{"formula": "4H-silicon carbide", "case": "F interstitial next to a native C interstitial (Fᵢ–Cᵢ), 4H, q = -2, Cs symmetry", "xc": "r²SCAN", "remark": "further local modes may be missing", "bond length r(C–C) in the defect center [Å]": 1.441, "mean separation of the defect's fluorine atom from 3 neighbouring silicon atoms [Å]": 1.918, "total spin magnetic moment [Bohr magnetons]": 1}